In experiments on ZnGeP2 (I-42d), the formation enthalpy is -96.7 kJ/mol. According to PET-OMat-S (machine-learned potential), chalcopyrite ZGP (#122) has a formation enthalpy of -0.2 eV per atom.
According to PBEsol, Cd2HfZrO6 (R3) has a formation enthalpy of -2.6 eV per atom.